DFT results

rhombohedral Co3Cu5 (R-3m)
functional: MEAM (force field)
remark: without LO-TO splitting
top zone-centre optical mode: 232 cm-1

Hf2CuGe (P21/m)
functional: PET-OMat-S (machine-learned potential)
remark: without LO-TO splitting
top zone-centre optical mode: 247 cm-1

orthorhombic Pd6NiIn5 (Immm)
functional: PET-OMat-S (machine-learned potential)
remark: without LO-TO splitting
top zone-centre optical mode: 183 cm-1

ZrAgAl (P63/mmc)
functional: PET-MAD-S 1.6 (machine-learned potential)
remark: without LO-TO splitting
top zone-centre optical mode: 298 cm-1

tetragonal BaZn2InSn (P4/nmm)
functional: PET-OMAD-S (machine-learned potential)
remark: without LO-TO splitting
top zone-centre optical mode: 174 cm-1

trigonal ordered Mg0.25Cd0.75Se0.25Te0.75 (P3m1)
functional: PBEsol
remark: without LO-TO splitting
top zone-centre optical mode: 262 cm-1

monoclinic ordered HfPtS1.5Se2.5 (Cm)
functional: rVV10
remark: without LO-TO splitting
top zone-centre optical mode: 359 cm-1

trigonal YPd2ZnGa2 (P-3m1)
functional: PET-OMat-S (machine-learned potential)
remark: without LO-TO splitting
top zone-centre optical mode: 200 cm-1